First-principles data

platinum monosilicide [Fm$\bar{3}$m]; SevenNet-0 (machine-learned potential); E − E(Pnma) 269.6 meV/atom